Calculated properties

r2SCAN on HSE06 geometries gives the O vacancy (V_O) in sapphire (aluminum(III) oxide) (charge -1, spin 1/2, about C1 symmetry, nucleus: Al with 5 O at 1.83 to 2.05 Å, 3.61 Å from the atom with the most spin) (remark: this charge is never the stable one) an aluminum-27 nuclear quadrupole coupling eQV_zz/h of -9.35 MHz and a spin density integrated over the atom's Voronoi cell of 0.215 electrons.